Within r2SCAN+rVV10, Cu(111)/brookite-structured TiO2(001) is found to have an equilibrium interface separation d_eq of 1.96 Å.
Within r2SCAN+rVV10, Rh(001)/ReO3(110) is found to have an equilibrium interface separation d_eq of 1.50 Å.
Within r2SCAN+rVV10, Bi(0001)/α-silicon nitride-structured Si3N4(10−10) is found to have an equilibrium interface separation d_eq of 2.35 Å.
CuPd(110)/Ti-terminated PbTiO3(100) was studied in r2SCAN+rVV10, where its equilibrium interface separation d_eq equals 2.19 Å.
Ag(001)/MgGa2O4(001) was studied in r2SCAN+rVV10, where its equilibrium interface separation d_eq equals 2.48 Å.
Al(001)/LaInO3(001) was studied in r2SCAN+rVV10, where its equilibrium interface separation d_eq equals 1.17 Å.
Within r2SCAN+rVV10, Pd(111)/polar orthorhombic hafnia-structured HfO2(210) is found to have an equilibrium interface separation d_eq of 1.91 Å.
Within r2SCAN+rVV10, Sn(100)/Ta2O5(110) is found to have an equilibrium interface separation d_eq of 2.36 Å.
TiAl(101)/TiSi(110) was studied in r2SCAN+rVV10, where its equilibrium interface separation d_eq equals 1.85 Å.
Ta(110)/anatase-structured TiO2(101) was studied in r2SCAN+rVV10, where its equilibrium interface separation d_eq equals 1.47 Å.
Within r2SCAN+rVV10, Au(001)/SnO2(101) is found to have an equilibrium interface separation d_eq of 1.94 Å.
Ir(001)/ZnO(10−10) was studied in r2SCAN+rVV10, where its equilibrium interface separation d_eq equals 2.05 Å.
Within r2SCAN+rVV10, RuAl(110)/Al-terminated Ti2AlC(0001) is found to have an equilibrium interface separation d_eq of 2.06 Å.
Ni(001)/β-gallia-structured Ga2O3(100) was studied in r2SCAN+rVV10, where its equilibrium interface separation d_eq equals 2.07 Å.
Within r2SCAN+rVV10, Ir(111)/Pb-terminated PbTiO3(100) is found to have an equilibrium interface separation d_eq of 2.32 Å.
Tl(0001)/rutile-structured GeO2(110) was studied in r2SCAN+rVV10, where its equilibrium interface separation d_eq equals 2.04 Å.
Ga(010) on Nb2O5(111) (B-type pentoxide structure) was studied in r2SCAN+rVV10, where its equilibrium interface separation d_eq equals 1.64 Å.
Within r2SCAN+rVV10, Ag(111)/WO3(−101) is found to have an equilibrium interface separation d_eq of 1.72 Å.
Co(0001)/Mo2C(110) was studied in r2SCAN+rVV10, where its equilibrium interface separation d_eq equals 1.69 Å.
Ta(110)/corundum-structured In2O3(01−12) was studied in r2SCAN+rVV10 (remark: the interface didn't stay intact), where its equilibrium interface separation d_eq equals 1.14 Å.
Sn(100)/4H-structured SiC(10−10) was studied in r2SCAN+rVV10, where its equilibrium interface separation d_eq equals 2.01 Å.
Within r2SCAN+rVV10, W(110)/HfSiO4(101) is found to have an equilibrium interface separation d_eq of 2.20 Å.
Within r2SCAN+rVV10, Pd(111) on Al2O3(100) (β-gallia structure) is found to have an equilibrium interface separation d_eq of 2.49 Å.
Ir(111)/MoN(10−11) was studied in r2SCAN+rVV10, where its equilibrium interface separation d_eq equals 1.99 Å.